α-cristobalite SiO2(101) with 4.9 single silanols per nm², band of the C-C stretch of CH bonded to two C and Ru (mixed with the bend of CH bonded to two C and Ru; scissor of CH2 bonded to C and Ru; one mode per cell) at the reacting site after the step O-H* + Ru(EtCp)(dmpd) → O-Ru(dmpd)* + EtCpH (dmpd = 2,4-dimethylpentadienyl), 1.6 nm² cell; rev-vdW-DF2 (remark: such values missed their lab check in r2SCAN+rVV10; the product may have lower forms); ω_harm: 1469 1/cm